DFT results

Task: estimate the GW (G0W0 from r2SCAN) result for Zr3TiAg4In4 (P-43m) (remark: doubtful: the gap is so narrow that the bands may be crossed or inverted).
Answer: computed band gap 0.09 eV